We ran GGA-PBE on a neutral antimony-on-aluminum antisite (site 2 of 3) in ordered Ga0.4Al0.6Sb0.8As0.2 (Cm) (30-atom supercell, elemental reference states) and found that its formation energy is 1.6 eV. When carbon substituting for nitrogen (3-fold site) in Sr6GaN5 (P6_3/mcm) (substitution level 1/10) is calculated with r²SCAN, the lattice constant a is 6.701 Å, the lattice constant c is 13.04 Å, the mean distance from the doped site to its nearest neighbour is 1.953 Å and the change in volume per atom is 1.086 %. When YNi2B2C (I4/mmm) is calculated with GGA-PBEsol, the density of states within about 0.4 eV of the Fermi level is 0.393 states/eV per atom. When Cd3CoSe2S2 (Amm2) is calculated with HSE, the magnetic moment is 0.4 μB/atom. We ran rev-vdW-DF2 on a 2D slab of 1T-TiTe2 (number of layers: 1) and found that its cleavage energy is 0.4 J/m2. We ran PET-MAD-S 1.6 (machine-learned potential) on W3MoSi8 (Immm) (remark: without LO-TO splitting) and found that its highest zone-center phonon is 446 cm-1. When a 2D slab of MoTe2 is calculated with GGA-PBE, the ionization potential is 4.2 eV. We ran GGA-PBE on indium substituting for magnesium in ordered Mg2Si0.25Ge0.75 (Pm-3m) (substitution level 1/16) and found that its lattice constant a is 6.421 Å, its mean distance from the doped site to its 4 nearest neighbours is 2.820 Å and its change in volume per atom is 1.137 %. We ran GGA-PBE on FeCoSi4(11-20) (R-3m) (t_film = 7.6 Å) (remark: doubtful) and found that its density of states within about 0.2 eV of the Fermi level is 0.664 states/eV per atom. We ran GGA-PBEsol on the (010) surface of NiAl3 (Pnma) (7.3 Å film) and found that its density of states within about 0.2 eV of the Fermi level is 0.485 states/eV per atom. We ran DFT-LDA on NiS(101) (P4_2/mmc) (t_film = 14.2 Å) and found that its work function is 5.5 eV. When A-type Y2O3(11-20) (t_film = 5.5 Å) is calculated with RPBE, the surface energy is 1.4 J/m2. Measurements on Y2O3 (cubic, Ia-3) find a mean surface energy of 1.66 J/m² (surface enthalpy).